Simulation summary

PBEsol predicts that IrCuZnGa(100) [I$\bar{4}$m2] (3.8 Å slab) has an E$_{surf}$ of 1.5 J m⁻².
r²SCAN predicts that the (110) surface of Cu4As [I4/m] (12.3 Å film) has an E$_{surf}$ of 1.4 J m⁻².
WC gives KSrBr$_{3}$(110) [Cmcm] (12.6 Å slab) (remark: doubtful: it includes the strain energy of another functional's geometry) an E$_{surf}$ of 0.3 J m⁻².
HSE06 gives Co$_{2}$Pt$_{4}$CuAl(010) [Cm] (4.1 Å slab) (remark: doubtful: it includes the strain energy of another functional's geometry) an E$_{surf}$ of 1.8 J m⁻².
PBEsol predicts that CsLaTe$_{2}$(11$\bar{2}$0) [R3m] (11.7 Å slab) has an E$_{surf}$ of 0.4 J m⁻².
r²SCAN+rVV10 gives the (101) surface of La2Y4Sn3O2 [I4/mmm] (9.1 Å film) an E$_{surf}$ of 1.2 J m⁻².
WC predicts that nickel germanide(10$\bar{1}$0) [P6/mmm] (5.7 Å slab) (remark: doubtful: it includes the strain energy of another functional's geometry) has an E$_{surf}$ of 1.7 J m⁻².
r²SCAN predicts that Sr$_{2}$Ca$_{2}$In$_{2}$N(110) [I4$_{1}$/amd] (7.3 Å slab) has an E$_{surf}$ of 0.8 J m⁻².
SevenNet-l3i5+D3(BJ) (machine-learned potential) predicts that the (110) surface of MgY2F8 [C2/m] (11.0 Å film) has an E$_{surf}$ of 1.2 J m⁻².
r²SCAN predicts that TlPS$_{3}$(110) [Immm] (20.5 Å slab) has an E$_{surf}$ of 0.1 J m⁻².
PBEsol gives the (101) surface of Y2Ti2O5S2 [I4/mmm] (3.7 Å film) an E$_{surf}$ of 0.8 J m⁻².
HSE06 gives NbPd$_{2}$(100) [I4/mmm] (10.0 Å slab) (remark: doubtful: it includes the strain energy of another functional's geometry) an E$_{surf}$ of 2.6 J m⁻².
MS-PBEl gives Cu$_{2}$HfP$_{2}$(10$\bar{1}$1) [P$\bar{3}$m1] (8.6 Å slab) (remark: doubtful: it includes the strain energy of another functional's geometry) an E$_{surf}$ of 1.5 J m⁻².
PET-OMat-S (machine-learned potential) predicts that the (11-20) surface of TaCo2NiSi5 [P3m1] (3.8 Å film) has an E$_{surf}$ of 1.7 J m⁻².
PET-OMat-S (machine-learned potential) gives Ti$_{2}$FeCoSb$_{2}$(110) [I$\bar{4}$2d] (8.3 Å slab) an E$_{surf}$ of 1.6 J m⁻².
vdW-DF-cx predicts that the (110) surface of Ta3NbMo2 [P4/mmm] (6.8 Å film) (remark: doubtful: it includes the strain energy of another functional's geometry) has an E$_{surf}$ of 3.1 J m⁻².
PBEsol predicts that Zr$_{2}$BN(001) [Cmcm] (12.7 Å slab) has an E$_{surf}$ of 2.8 J m⁻².
r²SCAN predicts that LaYRuCu(110) [F$\bar{4}$3m] (4.9 Å slab) has an E$_{surf}$ of 0.8 J m⁻².
HSE06 gives Sc$_{4}$NbCo$_{5}$(101) [P4/mmm] (12.1 Å slab) (remark: doubtful: it includes the strain energy of another functional's geometry) an E$_{surf}$ of 2.1 J m⁻².
HSE06 predicts that the (11-20) surface of Hf4GaAsN2 [P-6m2] (8.2 Å film) (remark: doubtful: it includes the strain energy of another functional's geometry) has an E$_{surf}$ of 1.9 J m⁻².
HSE06 predicts that Ca$_{4}$Ir(001) [I4$_{1}$/amd] (8.1 Å slab) (remark: doubtful: it includes the strain energy of another functional's geometry) has an E$_{surf}$ of 0.5 J m⁻².
PET-OMat-S (machine-learned potential) gives Sr$_{2}$Ni$_{3}$(100) [Immm] (4.2 Å slab) an E$_{surf}$ of 0.8 J m⁻².
r²SCAN gives TaRu$_{2}$In(110) [Fm$\bar{3}$m] (6.7 Å slab) an E$_{surf}$ of 2.3 J m⁻².
optPBE-vdW predicts that IrCoCuAl(110) [F$\bar{4}$3m] (6.2 Å slab) (remark: doubtful: it includes the strain energy of another functional's geometry) has an E$_{surf}$ of 2.0 J m⁻².
HISS gives FeCoNi(001) [Pnma] (3.7 Å slab) (remark: doubtful: it includes the strain energy of another functional's geometry) an E$_{surf}$ of 1.3 J m⁻².
HISS predicts that MgHfPt$_{2}$Sb$_{2}$(110) [I$\bar{4}$2d] (4.5 Å slab) (remark: doubtful: it includes the strain energy of another functional's geometry) has an E$_{surf}$ of 1.3 J m⁻².
HSE06 predicts that ZrMnPt$_{2}$(100) [I4/mmm] (6.0 Å slab) (remark: doubtful: it includes the strain energy of another functional's geometry) has an E$_{surf}$ of 1.7 J m⁻².
SG4 predicts that Sc$_{4}$ZrAg(110) [P4/mmm] (9.0 Å slab) (remark: doubtful: it includes the strain energy of another functional's geometry) has an E$_{surf}$ of 1.3 J m⁻².
TM gives hafnium dodecaboride(001) [Fm$\bar{3}$m] (11.0 Å slab) an E$_{surf}$ of 4.1 J m⁻².
SOGGA gives the (11-20) surface of FeIr2Pd [R3m] (8.1 Å film) (remark: doubtful: it includes the strain energy of another functional's geometry) an E$_{surf}$ of 3.0 J m⁻².
HSE06 predicts that TaSiP(100) [P4/nmm] (6.8 Å slab) (remark: doubtful: it includes the strain energy of another functional's geometry) has an E$_{surf}$ of 2.2 J m⁻².
rev-vdW-DF2 gives the (100) surface of LaPt2ZnSi [P4/nmm] (4.2 Å film) (remark: doubtful: it includes the strain energy of another functional's geometry) an E$_{surf}$ of 1.3 J m⁻².